Simulation summary

crystal  space group  functional  net spin moment [μB/atom]
rock-salt NbO  Fm-3m, #225  DFT-r2SCAN  0.0
Rb2Sn2O3  R-3m, #166  DFT-HSE06  0.0
Na3TlPt2Se4  P2_1, #4  DFT-r2SCAN  0.0
HfVNiRh5  P4/mmm, #123  DFT-r2SCAN  0.0
Na2ZnI4  P2_1, #4  DFT-PBE  0.0
BaZnSb2  I4/mmm  DFT-r2SCAN  0.0
Na2ZrBr6  P-31m, #162  r2SCAN+rVV10  0.0
RaTa2N4  I4/mmm, #139  DFT-r2SCAN  0.0
ReOs  Pmma, #51  DFT-r2SCAN  0.0
AgScS2  Fd-3m  DFT-r2SCAN  0.0
InBr  Cmcm  vdW-DF-cx  0.0
Th2RhSiP  P6_3/mmc, #194  DFT-r2SCAN  0.0
alpha-PbO2  -  DFT-HSE06  0.0
CaAuP  P6_3/mmc, #194  r2SCAN+rVV10  0.0
K2ZnPb  Cmcm, #63  r2SCAN+rVV10  0.0
KSCl5  C2  DFT-r2SCAN  0.0